First-principles data

DFT (PBE) predicts that ScPO4 (I-4) (remark: without LO-TO splitting) has a highest Γ-point phonon frequency of 1060 cm⁻¹. PET-MAD-S 1.6 (machine-learned potential) predicts that CsNaF2 (P4/mmm) (remark: without LO-TO splitting) has a highest Γ-point phonon frequency of 273 cm⁻¹. DFT-LDA predicts that cubic Zr₃Mg (Pm3̄n) (remark: without LO-TO splitting) has a highest Γ-point phonon frequency of 269 cm⁻¹. SevenNet-l3i5 (machine-learned potential) gives rhombohedral InGaZnO₄ (R3m) (remark: without LO-TO splitting) a highest Γ-point phonon frequency of 600 cm⁻¹.